We ran DFT-HSE06 on an N atom (bonded to 1 H at 1.02 Å and 2 Si at 1.71 to 1.75 Å; 3.2 Å from the defect's centre; 2.2 Å into the amorphous Si3N4 from the interface at the N face (000-1) of GaN) at an N vacancy (charge +3; 5.3 Å into the amorphous Si3N4 from the interface at the N face (000-1) of GaN) in a stack of polar-oriented GaN with Si3N4 overlayers (remark: one small model of the interface; includes a wider rearrangement of the stack) and found that its intrinsic-atomic-orbital (IAO) charge of N (ground state) is -1.00 e.